First-principles data

HSE predicts that a neutral Ti vacancy (next to 8 Ni and 6 Ti) in Ti3MoNi2 (space group P4/mmm) (24-atom cell) has a N(E) within ~0.4 eV of E<sub>F</sub> of 0.644 states/eV per atom.
optB86b-vdW predicts that the (110) face of plattnerite (O<sub>2</sub>Pb) (3.5 Å film) (remark: doubtful: it includes the strain energy of another functional's geometry) has a specific surface energy of 1.2 J m⁻².
optB88-vdW gives the point defect Cu<sub>Sn</sub><sup>0</sup> in AgCu<sub>2</sub>Ni<sub>3</sub>Sn<sub>2</sub> (space group P-4m2) (32-atom cell) a N(E) within ~0.4 eV of E<sub>F</sub> of 0.505 states/eV per atom.
HSE predicts that the point defect Zr<sub>Sc</sub> (4-fold site) in AgSc<sub>5</sub>Se<sub>8</sub> (space group I-4m2) (1 in 10) has a calculated widest DOS gap near the Fermi level E<sub>F</sub> of 1.864 eV and a calculated E<sub>gap</sub> (HOMO-LUMO) of 0.000 eV.
N12 gives wolframite InO<sub>4</sub>Ta a calculated widest DOS gap near the Fermi level E<sub>F</sub> of 3.667 eV and a calculated E<sub>gap</sub> (HOMO-LUMO) of 3.667 eV.
PBEsol+DMFT gives Co<sub>8</sub>Ir<sub>3</sub>Rh<sub>5</sub> (space group P3m1) a largest paramagnetic-state d-shell local moment at long times of 1.021 μB and a maximum equal-time d-shell moment of 1.736 μB.
HSE gives ordered Zn<sub>0.75</sub>Cd<sub>0.25</sub>S<sub>0.25</sub>Te<sub>0.75</sub> (space group R3m) a calculated E<sub>gap</sub> of 1.7 eV.
optB88-vdW predicts that a sheet of NbMo3S8 has a N(E) within ~0.4 eV of E<sub>F</sub> of 0.327 states/eV per atom.
r²SCAN gives an Ir<sub>2</sub>MnTe<sub>6</sub>(010) slab (space group C2/m) (7.9 Å film) a specific surface energy of 0.8 J m⁻².
GGA-PBEsol gives the point defect Zn<sub>Ge</sub> (site 2 of 2) in ordered CoGe<sub>0.5</sub>Si<sub>0.5</sub> (space group R3) (1 in 8) a total magnetization of the cell of 1.916 μB and a largest on-site spin moment of 0.300 μB.
SG4 gives ordered Hf<sub>0.25</sub>Ti<sub>0.75</sub>TaSi (space group Amm2) a formation energy from the elements of -0.6 eV per atom.
GGA-PBEsol gives the (100) surface of Sr2Cu2ZnO2Se2 (space group I4/mmm) (6.0 Å film) a conduction band minimum below the vacuum level of 3.3 eV.
r²SCAN predicts that a BrCl<sub>6</sub>Cs<sub>2</sub>Cu(100) slab (space group I4/mmm) (7.5 Å film) has a ⟨d<sub>NN</sub>⟩ of 2.535 angstrom, a film thickness t from the outermost nuclear positions of 6.719 angstrom and a minimum atomic pair distance r<sub>min</sub> of 2.184 angstrom.
GGA-PBEsol predicts that the point defect N<sub>O</sub> (2-fold site) in Ni<sub>2</sub>O<sub>7</sub>V<sub>2</sub> (space group C2/m) (1 in 21) (remark: doubtful: two programs disagree under PBEsol) has a calculated E<sub>gap</sub> (HOMO-LUMO) of 0.000 eV.
optB88-vdW predicts that the point defect V<sub>Ba</sub><sup>0</sup> (9-fold site) in Ba<sub>8</sub>Bi<sub>5</sub>Se (space group I-4) (28-atom cell, from the pure elements) (remark: doubtful: it includes the strain energy of another functional's geometry) has a formation energy of 3.1 eV.
GGA-PBEsol predicts that the (110) surface of Hf2ZrTaSi2 (space group Fmm2) (8.9 Å film) has a calculated E<sub>gap</sub> of 0.0 eV.
GGA-PBEsol predicts that CoFe<sub>4</sub>NiPt<sub>2</sub> (space group P4mm) (remark: without LO-TO splitting) has a top zone-centre optical mode of 277 1/cm.
GGA-PBEsol gives the point defect Ni<sub>Co</sub> in Co<sub>2</sub>La (space group Fd-3m) (1 in 16) a substitution energy E<sub>sub</sub> of -0.5 eV.
HSE predicts that the (10-10) surface of Y3RhAl3Sn2 (space group P-62m) (6.2 Å film) has a work function Φ of 3.7 eV.
PBEsol+D3(BJ) predicts that andalusite-type Al<sub>2</sub>GeO<sub>5</sub> has an electron effective mass of 0.40 mₑ.
r²SCAN predicts that the point defect As<sub>C</sub> in CSeY<sub>2</sub> (space group P6<sub>3</sub>/mmc) (1 in 8) has a substitution energy E<sub>sub</sub> of -1.7 eV.
PET-OMat-S (machine-learned potential) gives ordered PbSn<sub>2</sub>ZnSe<sub>0.5</sub>S<sub>3.5</sub> (space group P1) a bulk modulus B<sub>0</sub> of 22 GPa.
GGA-PBEsol predicts that ScInCrF6 (space group C2) (remark: doubtful) has an electron effective mass of 4.30 mₑ.
GGA-PBEsol gives the point defect Sn<sub>Mo</sub> in scheelite-type MoO<sub>4</sub>Sr (space group I4<sub>1</sub>/a) (1 in 4) a total magnetization of the cell of 2 μB and a largest on-site spin moment of 0.303 μB.